1. BaTiO3 [P4mm], cleavage on the (001) plane, tetragonal perovskite-type, cleavage between planes 1.97 Å apart giving one O-terminated and one Ba-terminated face: r²SCAN (remark: not checked against measurements; in r2SCAN the structure is unstable, or nearly so, even before it's strained) maximum traction under rigid separation 13.3 GPa, separation δ at maximum traction 0.6 angstrom
2. SiO2 [P3121], cleavage on the (11-20) plane, α-quartz, corrugated cleavage surfaces interlocking by 1.05 Å, both O-terminated: r²SCAN (remark: not checked against measurements) maximum traction under rigid separation 55.0 GPa, separation δ at maximum traction 0.56 angstrom
3. BN [F-43m], cleavage on the (111) plane, interlayer spacing 1.56 Å at the cut, B termination on one face and N on the other: PBEsol on rescaled r2SCAN geometries (remark: not checked against measurements) critical stress σc for rigid cleavage, estimated at the r²SCAN peak-stress opening 98.4 GPa